DFT results

| compound | symmetry | method | result |
|---|---|---|---|
| YCaNaH6 | P-6, hexagonal | r2SCANh | average volume per atom 11.3 Å3/atom |
| Pa2MnO6 | Immm, orthorhombic | r2SCAN+U | ΔEf -3.56 eV per atom |
| SnMnF6 | Fm-3m, cubic | r2SCAN+U | ΔEf -2.84 eV per atom |
| CoNiOF3 | Pmn21, orthorhombic | r2SCAN+U | calculated direct band gap 2.03 eV |
| ZnNi8 | I4/mmm, tetragonal | r²SCAN | average volume per atom 10.7 Å3/atom |
| KLiBe2As2 | P-3m1 | r²SCAN | average volume per atom 18.9 Å3/atom |
| CoAgF3 | P21/m, monoclinic | r2SCAN+U | ρ 5.99 g/cc; formation energy ΔEcp relative to the most competing phases 12 meV/atom |
| LuAgGa | P-62m | r²SCAN | incompressibility 90 GPa |